Simulation summary

r²SCAN run on rhombohedral La2Rh3Ir(0001) surface (space group R-3m), terminated by Ir over La finished: work function φ = 3.1 eV
r²SCAN run on monoclinic BaSr4O5(31-2) surface (space group C2/m), terminated by BaSr4O5 over BaSr4O5, from the bulk band edges finished: E_vac − E_VBM = 3.8 eV
r²SCAN run on tetragonal Ba2Ag2NiO2Se2(001) surface (space group I4/mmm), terminated by a half-occupied layer of Ag over Se finished: surface energy γ = 0.8 J/m^2
HSE06 run on wurtzite GaN (space group P63mc), Si on Ga's site next to Sn on Ga's site finished: total magnetic moment in charge state +2 = 0 μB